First-principles data

Compound  Symmetry  Case  Theory  Remark  Result
Zn2SSe  P3m1  +2% (0001) biaxial strain  SevenNet-0 (machine-learned potential)  -  strain energy 6.404 meV per atom; avg. in-plane stress (+ = tension) 2.287 GPa
CsCdBr3  P63/mmc  +1% uniaxial strain along [11-20]  PBE+D3(BJ)  -  strain energy 0.281 meV per atom; axial stress under uniaxial loading (tensile positive) 0.256 GPa
In3Ga2Al2As7  R3m  -1% (0001) biaxial strain  PET-OMat-S (machine-learned potential)  -  strain energy 2.038 meV per atom; avg. in-plane stress (+ = tension) -1.256 GPa
ScInN2  R-3m  +2.4% (0001) biaxial strain  WC  -  strain energy 17.75 meV per atom; avg. in-plane stress (+ = tension) 9.480 GPa
MnCoPdNi  Pmm2  +2% biaxial strain in the (010) plane  SevenNet-l3i5 (machine-learned potential)  doubtful: it relaxed to a cell whose proportions differ from the given one's by over 8%  strain energy 2.154 meV per atom; avg. in-plane stress (+ = tension) 1.174 GPa
WMo7N8  P2/m  ε_[100] = +2%, uniaxial  MACE-MPA-0 (machine-learned potential)  -  strain energy 6.310 meV per atom; axial stress under uniaxial loading (tensile positive) 10.03 GPa
Ga2NAs  P3m1  +2.4% (0001) biaxial strain  MACE-MPA-0+D3(BJ) (machine-learned potential)  -  strain energy 7.850 meV per atom; avg. in-plane stress (+ = tension) 3.110 GPa
GeSi2O6  C222  +3% (010) biaxial strain  rigid-ion Morse (force field)  -  strain energy 14.92 meV per atom; avg. in-plane stress (+ = tension) 5.325 GPa